DFT results

## Ti₂TaCo₆Al₃ (Pmm2), +1% isotropic strain within the (001) plane
DFT (PBEsol) results
net spin moment: 0.04 μB/atom

## ordered ReSe₀.₅Te₁.₅ (P3m1)
DFT (PBEsol) results
net spin moment: 0.15 μB/atom

## Mn₂Ni₂N (Cmmm)
WC results
net spin moment: 1.25 μB/atom

## Mn₂Fe₃Co₃ (Pmm2)
DFT (r2SCAN) results
net spin moment: 2.35 μB/atom